Simulation summary

We ran MACE-MPA-0+D3(BJ) (machine-learned potential) on the (111) surface of Rb2ReCl6 (Fm-3m) (23.0 Å film) (remark: not the ground state) and found that its E_surf is 0.19 J/m².

When Ca_Ti in Cr3Si-type Ti3Pt (1 out of 24) is calculated with HSE03, the density of electronic states g(E) within roughly 0.4 eV on either side of the Fermi level is 0.944 states/eV per atom.

We ran r²SCAN on TiInSn (No. 11) and found that its a is 4.080 Å, its b lattice parameter is 4.100 Å, its c lattice constant is 7.711 Å, its volumetric mass density is 7.510 g/cm^3, its ⟨d_NN⟩ is 2.899 Å and its mean interatomic distance between indium and its 12 nearest neighbouring atoms is 3.132 Å.

We ran WC on Mg6In2Ga (No. 189) (remark: doubtful) and found that its density of electronic states g(E) within roughly 0.4 eV on either side of the Fermi level is 0.314 states/eV per atom.

When a (110)-oriented surface of CrRh (No. 123) (5.5 Å thick) is calculated with v2-sregTM, the magnetization M is 1.65 μB per atom.

We ran SevenNet-0 (machine-learned potential) on a neutral In-on-Ga antisite (site 1 of 3) in In4Ga3PAs6 (P1) (28-atom cell, from the pure elements) and found that its formation energy E_f is 0.26 eV.

We ran r²SCAN on Si substituting for C in SrCO3 (Imm2) (1 in 8) and found that its ΔE_sub is -1.65 eV.

We ran HSE06 on a (11-20)-oriented surface of In6Sn (No. 148) (14.0 Å thick) (remark: doubtful: it includes the strain energy of another functional's geometry) and found that its E_surf is 0.26 J/m².